crystal & symmetry & case & method & remark & result \\
\hline
orthorhombic rubidium difluoroiodate & Pca2$_1$ & neutral vacant fluorine site ($\mathrm{Va_{F}}$) (3-fold site), 24-site supercell & TASK & - & total spin magnetic moment of the cell 1 Bohr magnetons; highest spin magnetic moment among all atomic sites 0.371 Bohr magnetons \\
zinc-blende boron arsenide & - & iron substitutional on boron ($\mathrm{Fe_{B}}$), 1 out of 27 & r2SCAN & - & total spin magnetic moment of the cell 1 Bohr magnetons; highest spin magnetic moment among all atomic sites 1.332 Bohr magnetons \\
orthorhombic Ag$_2$FeSnSe$_4$ & Pmn2$_1$ & lead substitutional on tin ($\mathrm{Pb_{Sn}}$), 1 out of 4 & r2SCAN & - & total spin magnetic moment of the cell 0.003 Bohr magnetons; highest spin magnetic moment among all atomic sites 3.491 Bohr magnetons \\
orthorhombic strontium orthostannate & Cmce & iridium substitutional on tin ($\mathrm{Ir_{Sn}}$), 1 out of 4 & PBEsol & - & total spin magnetic moment of the cell 1 Bohr magnetons; highest spin magnetic moment among all atomic sites 0.499 Bohr magnetons \\
tetragonal ordered In$_{0.25}$Al$_{0.75}$P$_{0.5}$As$_{0.5}$ & P-4m2 & silicon substitutional on aluminum ($\mathrm{Si_{Al}}$) (next to 2 As and 2 P), 1 out of 12 & r2SCAN & doubtful & total spin magnetic moment of the cell 0.468 Bohr magnetons; highest spin magnetic moment among all atomic sites 0.074 Bohr magnetons \\
trigonal ordered Ga$_{0.25}$Al$_{0.75}$As$_{0.25}$Sb$_{0.75}$ & P3m1 & neutral vacant antimony site ($\mathrm{Va_{Sb}}$) (site 3 of 3), 32-site supercell & N12 & doubtful & total spin magnetic moment of the cell 0.334 Bohr magnetons; highest spin magnetic moment among all atomic sites 0.020 Bohr magnetons \\
tetragonal Cs$_2$Sr$_2$AsBi & P4mm & tin substitutional on bismuth ($\mathrm{Sn_{Bi}}$), 1 out of 4 & r2SCAN+D3(BJ) & - & total spin magnetic moment of the cell 1 Bohr magnetons; highest spin magnetic moment among all atomic sites 0.435 Bohr magnetons \\
hexagonal AgCuFe$_2$O$_4$ & P-6m2 & manganese substitutional on silver ($\mathrm{Mn_{Ag}}$), 1 out of 4 & r2SCAN & - & total spin magnetic moment of the cell 44 Bohr magnetons; highest spin magnetic moment among all atomic sites 4.028 Bohr magnetons \\
ordered In$_{0.25}$Ga$_{0.75}$Se$_{0.75}$S$_{0.25}$ & - & zinc substitutional on gallium ($\mathrm{Zn_{Ga}}$) (next to 1 In, 1 S and 2 Se) in a sheet, 1 out of 12 & PBEsol & - & total spin magnetic moment of the cell 1 Bohr magnetons; highest spin magnetic moment among all atomic sites 0.124 Bohr magnetons \\
zircon-type scandium vanadate & - & tellurium substitutional on vanadium ($\mathrm{Te_{V}}$), 1 out of 8 & TASK & - & total spin magnetic moment of the cell 1 Bohr magnetons; highest spin magnetic moment among all atomic sites 0.154 Bohr magnetons \\
In7AlN8 & P3m1 & neutral In vacancy (site 3 of 7), 48-atom cell & PBEsol & - & total spin magnetic moment of the cell 3 Bohr magnetons; highest spin magnetic moment among all atomic sites 0.491 Bohr magnetons \\
trigonal ordered Mg$_{0.25}$Hg$_{0.5}$Zn$_{0.25}$S & P3m1 & copper substitutional on mercury ($\mathrm{Cu_{Hg}}$) (site 2 of 2), 1 out of 8 & PBEsol+U & doubtful: the moment doesn't fit the electron count, so bands are partly filled on this k-mesh & total spin magnetic moment of the cell 0.556 Bohr magnetons; highest spin magnetic moment among all atomic sites 0.117 Bohr magnetons \\
orthorhombic Cd$_5$ZnSe$_5$Te & Pmm2 & indium substitutional on cadmium ($\mathrm{In_{Cd}}$) (site 5 of 5), 1 out of 10 & r2SCAN+D4 & doubtful & total spin magnetic moment of the cell 0.107 Bohr magnetons; highest spin magnetic moment among all atomic sites 0.026 Bohr magnetons \\
Sr2Nb2O7 & C2/m & neutral Sr vacancy, 33-atom cell & r2SCAN & - & total spin magnetic moment of the cell 2 Bohr magnetons; highest spin magnetic moment among all atomic sites 0.770 Bohr magnetons \\
Mg2Zn2S3Te & P3m1 & neutral F interstitial, 32-atom cell & PBEsol+D3(BJ) & doubtful: the moment doesn't fit the electron count, so bands are partly filled on this k-mesh & total spin magnetic moment of the cell 0.556 Bohr magnetons; highest spin magnetic moment among all atomic sites 0.137 Bohr magnetons \\
rhombohedral CrGaB$_2$O$_6$ & R-3 & silicon substitutional on boron ($\mathrm{Si_{B}}$), 1 out of 8 & TASK & - & total spin magnetic moment of the cell 13 Bohr magnetons; highest spin magnetic moment among all atomic sites 3.473 Bohr magnetons \\
tetragonal FeIr$_3$ & P4/mmm & palladium substitutional on iron ($\mathrm{Pd_{Fe}}$), 1 out of 8 & HISS & doubtful & total spin magnetic moment of the cell 5.191 Bohr magnetons \\
MnAl2 & Cmcm & - & r2SCAN & - & total spin magnetic moment of the cell 28.33 Bohr magnetons; highest spin magnetic moment among all atomic sites 2.741 Bohr magnetons \\
Rh2O3(II)-type alumina & - & vanadium substitutional on aluminum, 6.25% V substitution & PBEsol & - & total spin magnetic moment of the cell 2 Bohr magnetons; highest spin magnetic moment among all atomic sites 1.545 Bohr magnetons \\
tetragonal ordered AlP$_{0.25}$As$_{0.75}$ & I-42m & neutral aluminum-on-phosphorus antisite defect ($\mathrm{Al_{P}}$), 64-site supercell & r2SCAN+rVV10 & - & total spin magnetic moment of the cell 2 Bohr magnetons; highest spin magnetic moment among all atomic sites 0.350 Bohr magnetons \\
CdZn2S3 & Cm & neutral Zn vacancy (site 4 of 4), 36-atom cell & r2SCAN+D3(BJ) & doubtful: the moment doesn't fit the electron count, so bands are partly filled on this k-mesh & total spin magnetic moment of the cell 0.775 Bohr magnetons; highest spin magnetic moment among all atomic sites 0.135 Bohr magnetons \\
tetragonal Fr$_2$MoOCl$_5$ & I4mm & neutral molybdenum interstitial ($\mathrm{Mo_{i}}$), 36-site supercell & PBEsol & - & total spin magnetic moment of the cell 6 Bohr magnetons; highest spin magnetic moment among all atomic sites 1.462 Bohr magnetons \\
Tl2InTiCl6 & R-3 & Pt substituting for Ti, 1 in 4 & r2SCAN+rVV10 & doubtful & total spin magnetic moment of the cell 4 Bohr magnetons \\
Ga9Al16Pb2P18As9 & Imm2 & middle pair & r2SCAN & doubtful: the moment doesn't fit the electron count, so bands are partly filled on this k-mesh & total spin magnetic moment of the cell 0.500 Bohr magnetons; highest spin magnetic moment among all atomic sites 0.031 Bohr magnetons \\
β-vanadium pentoxide & P2$_1$/m & bromine substitutional on oxygen ($\mathrm{Br_{O}}$) (site 5 of 5), 1 out of 20 & r2SCAN+D3(BJ) & - & total spin magnetic moment of the cell 1 Bohr magnetons \\
delafossite copper gallium oxide & R-3m & manganese substitutional on copper ($\mathrm{Mn_{Cu}}$), 14.3% Mn substitution & r2SCAN & - & total spin magnetic moment of the cell 4.074 Bohr magnetons; highest spin magnetic moment among all atomic sites 3.625 Bohr magnetons \\
molybdenite (molybdenum disulfide) & P6$_3$/mmc & copper substitutional on molybdenum ($\mathrm{Cu_{Mo}}$), 12.5% Cu substitution & r2SCAN+D3(BJ) & doubtful & total spin magnetic moment of the cell 0.250 Bohr magnetons; highest spin magnetic moment among all atomic sites 0.062 Bohr magnetons \\
perovskite YTiO$_3$ & - & chlorine substitutional on oxygen ($\mathrm{Cl_{O}}$) (5-fold site), 1 out of 24 & r2SCAN+D3(BJ)-ATM & - & total spin magnetic moment of the cell 9 Bohr magnetons; highest spin magnetic moment among all atomic sites 0.858 Bohr magnetons \\
monoclinic zinc tungstate & P2/c & gallium substitutional on tungsten ($\mathrm{Ga_{W}}$), 25% Ga substitution & r2SCAN+D3(BJ)-ATM & - & total spin magnetic moment of the cell 3 Bohr magnetons; highest spin magnetic moment among all atomic sites 0.835 Bohr magnetons \\
monoclinic CuH$_6$N$_2$Br & C2/c & tellurium substitutional on bromine ($\mathrm{Te_{Br}}$), 25% Te substitution & MS-B86bl & - & total spin magnetic moment of the cell 0.999 Bohr magnetons; highest spin magnetic moment among all atomic sites 0.235 Bohr magnetons \\
O$_{6}$RuScSr$_{2}$ & R$\bar{3}$ & O-site N, 1-in-18 replacement & r2SCAN & not the ground state; doubtful: two programs disagree under PBEsol & total spin magnetic moment of the cell 5.994 Bohr magnetons \\
MnSnS$_4$ & - & neutral vacant manganese site ($\mathrm{Va_{Mn}}$) in a sheet, 36-site supercell & r2SCAN & - & total spin magnetic moment of the cell 11 Bohr magnetons; highest spin magnetic moment among all atomic sites 3.176 Bohr magnetons \\